Calculated properties

Q: What does r2SCAN+rVV10 give for the reaction SiMe3(NMe2) → SiMe3* + NMe2* (dissociative adsorption) on clean Cu2O(111) (1.24 nm² simulation cell) (remark: this method missed its lab check on barriers; the reference surface relaxed to a lower form)?
A: The activation barrier from the adsorbed state is 1.04 eV, the transition-state energy relative to the separated reactants is -0.64 eV and the reverse activation energy is 0.63 eV.

Q: What does rev-vdW-DF2//r2SCAN+rVV10 give for the reaction Br* + H* → HBr(g) (recombinative desorption) at two top atoms that surface each other across a trough (Si-Br and Si-H) on otherwise H-saturated Si(110) (1.25 nm² simulation cell) (remark: r2SCAN+rVV10 missed its lab check on barriers; no saddle was found)?
A: The forward activation energy is 3.11 eV.

Q: What does optB88-vdW//r2SCAN+rVV10 give for the reaction O-H* + Si(nPr)(OMe)3 → O-Si(nPr)(OMe)2* + MeOH (Si(nPr)(OMe)3 = trimethoxy(propyl)silane) on TiN(111) terminated by a full O overlayer where the next N plane would sit, with one H per three O (0.93 nm² periodic slab model) (remark: r2SCAN+rVV10 missed its lab check on barriers; includes a surface proton's move)?
A: The Ea from the adsorbed state is 1.02 eV.

Q: What does RPBE//r2SCAN+rVV10 give for the reaction O-H* + SiMe3(OMe) + NH3 → O-SiMe3* + MeOH + NH3 (first ligand exchange) on alpha-cristobalite SiO2 (101) surface, single silanol coverage 4.9 /nm² (1.63 nm² simulation cell) (remark: r2SCAN+rVV10 missed its lab check on barriers; a higher saddle may lie on the way; a lower path may exist; the saddle covers only a later part of the step)?
A: The activation barrier from the adsorbed state is 1.63 eV, the transition-state energy relative to the separated reactants is 1.29 eV and the barrier for the back reaction of the adsorbed products is 1.29 eV.

Q: What does optB88-vdW//r2SCAN+rVV10 give for the reaction MoOCl4 → MoCl4* + O* at a full inhibitor layer of aniline (bound by aniline → C6H6N* + ½ H2; 2.6 per nm²) on clean Mo(110) (1.54 nm² periodic slab model) (remark: not checked against measurements; from a constrained structure, not a true saddle; the adsorbed precursor is ionized, so this holds only at about one per cell)?
A: The Ea from the adsorbed state is 1.69 eV.

Task: estimate the rev-vdW-DF2 on r2SCAN+rVV10 geometries result for the reaction Si-N + NH3 → Si-NH2 + H-N of one molecule with one Si-N bond in amorphous silicon nitride with excess silicon and 13 at.% incorporated H (SiN:H, simulated as Si52N56H16) (mean value for 3 representative bonds) (remark: barely checked against measurements; the glass is a bond-switching model; probably about 0.2 eV too low, to judge by coupled cluster on molecules; many such bonds gave no path; at some sites the attacked bond doesn't fully break; at some sites a higher saddle may lie on the way; at some sites it includes the molecule's move from another atom, where it may react more easily).
Answer: activation energy relative to the molecule's lowest-energy state next to the bond 2.65 eV

Q: What does rev-vdW-DF2//r2SCAN+rVV10 give for the etch step (*Ge)(*GeH)2GeH + HF(g) → (*Ge)(*GeH)GeHF + *GeH2 (HF breaking the Ge-Ge chain bond) on slab of Ge(110) whose top-layer atoms are each capped with one H (lateral cell size: 1.36 nm²) (remark: r2SCAN+rVV10 missed its lab check on barriers)?
A: The energy barrier from the adsorbed reactants to the transition state is 1.80 eV, the transition-state energy relative to the separated reactants is 1.65 eV and the reverse activation energy is 1.05 eV.

Q: What does rev-vdW-DF2//r2SCAN+rVV10 give for the reaction O-H* + Ta(NtBu)(NEt2)3 → O-Ta(NtBu)(NEt2)2* + HNEt2 (first ligand exchange) on hydroxylated hexagonal La2O3(0001) surface with 10.0 OH/nm² (1.20 nm² simulation cell) (remark: r2SCAN+rVV10 missed its lab check on barriers; crowded by its periodic images)?
A: The activation barrier from the adsorbed state is 0.25 eV, the transition-state energy relative to the separated reactants is -0.87 eV and the barrier for the back reaction of the adsorbed products is 0.22 eV.

Task: estimate the rev-vdW-DF2//r2SCAN+rVV10 result for the reaction SiH2(NEt2)2 → SiH(NEt2)2* + H* (SiH2(NEt2)2 = bis(diethylamino)silane) on clean W(110) (1.13 nm² periodic slab model) (remark: r2SCAN+rVV10 missed its lab check on barriers; crowded by its periodic images).
Answer: Ea from the adsorbed state 0.10 eV

Task: estimate the r2SCAN+rVV10 result for the ligand transfer F* + Si(CH3)4 → CH3* + SiF(CH3)3, which hands CH3 to a top Ca atom (originally bonded to 7 F) on (111)-oriented CaF2 surface (in-plane supercell area: 1.52 nm2) (remark: this method missed its lab check on barriers; a lower path may exist).
Answer: intrinsic activation energy (relative to the adsorbed reactant) 2.52 eV, transition-state energy relative to the separated reactants 2.17 eV, ETS − E_products(ads) 1.17 eV and effective barrier including desorption, defined as the largest rise from any state to a later state 2.52 eV

Task: estimate the r2SCAN+rVV10 result for the reaction GaCl3(g) → GaCl2* + Cl* (dissociative adsorption; GaCl2 goes to the Ga atom and Cl to the N atom) at two bonded surface atoms (bare Ga and bare N) on bare GaN(11-20) surface (1.14 nm² simulation cell) (remark: this method missed its lab check on barriers; a lower path may exist; its electronic state is in doubt).
Answer: activation barrier from the adsorbed state 3.41 eV and transition-state energy relative to the separated reactants 0.19 eV

Task: estimate the r2SCAN+rVV10 result for the etch step *HfF5 + HCl(g) → *HfF5-Cl + H (on 1 F) (HCl splitting its H-Cl bond) on fluorinated m-HfO2(-111) with 18.3 F/nm² (in-plane supercell area: 1.31 nm2) (remark: not checked against measurements; the surface is metastable, as it has a lower form).
Answer: intrinsic activation energy (relative to the adsorbed reactant) 0.84 eV, transition-state energy relative to the separated reactants 0.48 eV and highest overall barrier between any state and a later state on the energy profile 0.84 eV

Task: estimate the HSE06-D3(BJ)//r2SCAN+rVV10 result for the reaction N-H* + HfCp2Me2 → N-Hf(C5H5)Me2* + CpH (HfCp2Me2 = bis(cyclopentadienyl)dimethylhafnium) on a-Si3N4 with 4.3 NH2/nm² and 4.3 NH/nm² (1.16 nm² periodic slab model) (remark: r2SCAN+rVV10 missed its lab check on barriers; an approximate top, which may be no true saddle; its edge-sharing tetrahedra may be unusually reactive; one patch of a glass that a learned potential made; the slab has a lower form).
Answer: Ea from the adsorbed state 1.96 eV and transition-state energy relative to the separated reactants 0.98 eV

Q: What does RPBE//r2SCAN+rVV10 give for the reaction O-H* + O-SiH2(NEt2)* → (O)2SiH2* + HNEt2 (later ligand exchange; following O-H* + SiH2(NEt2)2 → O-SiH2(NEt2)* + HNEt2; the grafted Si is bonded to one O of the surface) on amorphous InGaZnO4 with 6.9 OH/nm² (1.16 nm² simulation cell) (remark: r2SCAN+rVV10 missed its lab check on barriers; may be largely strain; one patch of a glass that a learned potential made)?
A: The forward activation energy is 0.87 eV, the barrier for the back reaction of the adsorbed products is -0.23 eV and the energetic span of the reaction path, desorption included (largest rise from any state to a later one) is 1.09 eV.

Q: What does r2SCAN+rVV10 give for the reaction HfCp(OMe)3 → C8H13HfO3* + H* (by C-H scission; HfCp(OMe)3 = (cyclopentadienyl)trimethoxohafnium) on bare Co(0001) (0.84 nm² cell) (remark: this method missed its lab check on barriers; crowded by its periodic images)?
A: The Ea from the adsorbed state is 0.75 eV and the transition-state energy relative to the separated reactants is -1.32 eV.

Q: What does rev-vdW-DF2//r2SCAN+rVV10 give for the reaction BuSH → C4H8* + HS* + H* (in which further bonds part too; BuSH = butanethiol) on clean CoSi2(111) whose top three atomic planes are Si, Co and Si, in that order (1.10 nm² periodic slab model) (remark: r2SCAN+rVV10 missed its lab check on barriers; a structure isn't fully relaxed)?
A: The Ea from the adsorbed state is 1.06 eV and the transition-state energy relative to the separated reactants is -0.06 eV.

Task: estimate the rev-vdW-DF2//r2SCAN+rVV10 result for the reaction SiH3(NiPr2) → SiH3* + NiPr2* (dissociative adsorption) on Ru(0001) with an ordered (2×2) adlayer of hcp-site O at θ = 1/4 (1.01 nm² simulation cell) (remark: r2SCAN+rVV10 missed its lab check on barriers; a barrierless path may exist).
Answer: activation barrier from the adsorbed state 0.64 eV and transition-state energy relative to the separated reactants -0.72 eV

Q: What does optB88-vdW//r2SCAN+rVV10 give for the reaction O-H* + WF6 → O-WF5* + HF on amorphous Al2O3 with 7.2 OH per nm² (1.11 nm² cell) (remark: r2SCAN+rVV10 missed its lab check on barriers; a higher saddle may lie on the way; includes a surface proton's move; one patch of a glass that a learned potential made; other bonds change too; the slab has a lower form)?
A: The Ea from the adsorbed state is 1.03 eV.

Q: What does r2SCAN+rVV10 give for the reaction GaH(g) + H* → GaH2* (insertion in a surface bond) at a surface Al atom on H-covered (0001) surface of AlN (H on 3 of every 4 surface atoms, 1.00 nm² slab cell) (remark: not checked against measurements)?
A: The activation barrier from the adsorbed state is 1.30 eV, the transition-state energy relative to the separated reactants is -1.65 eV and the reverse activation energy is 1.30 eV.

Q: What does rev-vdW-DF2//r2SCAN+rVV10 give for the reaction SiCl2(g) → SiCl2* (addition to dangling bonds; the Si atom bridges the two sites) at an atom of a step's edge and the lower terrace's nearest (bare Si and bare C) on 4H-SiC(000-1) with single-bilayer steps and hydrogen passivation everywhere but the reaction site (2.62 nm² simulation cell) (remark: r2SCAN+rVV10 missed its lab check on barriers; a barrierless path may exist)?
A: The activation barrier from the adsorbed state is -0.03 eV, the transition-state energy relative to the separated reactants is -1.48 eV and the reverse activation energy is 2.39 eV.

Task: estimate the optB88-vdW//r2SCAN+rVV10 result for the reaction O-H* + Hf(MeCp)2Me(OMe) → O-Hf(MeCp)2(OMe)* + CH4 (Hf(MeCp)2Me(OMe) = methoxo(methyl)bis(methylcyclopentadienyl)hafnium) on amorphous WO3 with 4.1 × 10¹⁴ OH/cm² (model of W native oxide) (1.46 nm² periodic slab model) (remark: r2SCAN+rVV10 missed its lab check on barriers; an approximate top, which may be no true saddle; one patch of a glass that a learned potential made).
Answer: Ea from the adsorbed state 0.60 eV and transition-state energy relative to the separated reactants -0.94 eV

Task: estimate the r2SCAN+rVV10 result for the ligand transfer F* + AlCl(CH3)2 → CH3* + AlFCl(CH3), which hands CH3 to a top Sc atom (originally bonded to 5 F) on ScF3(100) at its fivefold site (in-plane supercell area: 1.62 nm2) (remark: this method missed its lab check on barriers; a higher saddle may lie on the way; a lower path may exist; the barrier may be largely the molecule's release from another site).
Answer: intrinsic activation energy (relative to the adsorbed reactant) 0.73 eV, transition-state energy relative to the separated reactants -1.63 eV and ETS − E_products(ads) 0.17 eV

Task: estimate the HSE06-D3(BJ)//r2SCAN+rVV10 result for the reaction SnCl4(g) + H* → SnCl3* + HCl(g) (exchange with a surface group; the two bonds swap partners) at a surface Ge atom next to Ge on H-passivated Si(001)-(2×1) (2.36 nm² simulation cell) (remark: not checked against measurements; other bonds change too).
Answer: activation barrier from the adsorbed state 1.06 eV, transition-state energy relative to the separated reactants 0.51 eV, barrier for the back reaction of the adsorbed products 1.59 eV and energetic span of the reaction path, desorption included (largest rise from any state to a later one) 1.06 eV

Q: What does HSE06-D3(BJ)//r2SCAN+rVV10 give for the reaction O-H* + MoO2Cl2 → O-MoO2Cl* + HCl (first ligand exchange) on GaAs(110) with OH on every surface Ga and H on every surface As, one per atom (1.35 nm² simulation cell) (remark: r2SCAN+rVV10 missed its lab check on barriers)?
A: The activation barrier from the adsorbed state is 0.69 eV, the transition-state energy relative to the separated reactants is -0.69 eV, the barrier for the back reaction of the adsorbed products is 0.09 eV and the energetic span of the reaction path, desorption included (largest rise from any state to a later one) is 0.82 eV.

Task: estimate the optB88-vdW//r2SCAN+rVV10 result for the reaction Hf(NEtMe)4 → Hf(NEtMe)3* + NEtMe* (Hf(NEtMe)4 = tetrakis(ethylmethylamido)hafnium) on clean Cu(111) (1.48 nm² periodic slab model) (remark: r2SCAN+rVV10 missed its lab check on barriers).
Answer: Ea from the adsorbed state 0.44 eV and transition-state energy relative to the separated reactants -1.10 eV

Task: estimate the rev-vdW-DF2//r2SCAN+rVV10 result for the reaction H* + H* → H2(g) (recombinative desorption) at neighbouring atoms of two dimers in one row (Ge-H and Ge-H) on H-covered Ge(001)-2×1, with one P atom as the first atom's partner in its dimer (no H on P, 2.56 nm² cell) (remark: r2SCAN+rVV10 missed its lab check on barriers).
Answer: forward activation energy 1.33 eV and barrier for the back reaction of the adsorbed products 0.34 eV

Q: What does r2SCAN+rVV10 give for the etch step Cl2(g) → Cl (held as an anion, near the surface but with no covalent bond to it) + Cl (on 1 S) (Cl2 breaking its Cl-Cl bond) on monolayer MoS2 (1.40 nm² cell) (remark: not checked against measurements; a lower path may exist)?
A: The intrinsic activation energy (relative to the adsorbed reactant) is 1.34 eV, the transition-state energy relative to the separated reactants is 1.09 eV, the reverse activation energy is 0.21 eV and the highest overall barrier between any state and a later state on the energy profile is 1.34 eV.

Q: What does r2SCAN+rVV10 give for the reaction NH2* + H* → NH3(g) (recombinative desorption) at two neighbouring top atoms (Ga-NH2 and Ga-H) on otherwise H-passivated GaN(0001) slab in which one Sc replaces the nearest like top-layer atom not bonded to the reactive site (H on 3 of every 4 surface atoms, 1.05 nm² slab cell) (remark: this method missed its lab check on barriers; the surface rearranged as it relaxed)?
A: The forward activation energy is 2.27 eV, the barrier for the back reaction of the adsorbed products is 0.27 eV and the energetic span of the reaction path, desorption included (largest rise from any state to a later one) is 3.05 eV.

Q: What does r2SCAN+rVV10 give for the reaction PH3(g) → PH2* + H* (dissociative adsorption) at the two atoms of one dimer (bare Si and bare Si) on clean Si0.75Ge0.25(001)-2×1, strained to the lattice of Si (−1.0%) (2.36 nm² cell) (remark: this method missed its lab check on barriers; one random arrangement of the alloy)?
A: The activation barrier from the adsorbed state is 0.88 eV, the transition-state energy relative to the separated reactants is -0.52 eV and the reverse activation energy is 1.80 eV.

Task: estimate the r2SCAN+rVV10 result for the reaction Si-CH3 + NH3 → Si-NH2 + CH4 of one molecule with one Si-CH3 bond in hydrogenated amorphous silicon carbonitride (SiCN:H) with 39% H (modelled as Si36N22C28H54) (at the bond with the lowest transition state found) (remark: barely checked against measurements; the glass is a bond-switching model; probably about 0.2 eV too low, to judge by coupled cluster on molecules).
Answer: activation energy relative to the molecule's lowest-energy state next to the bond 1.81 eV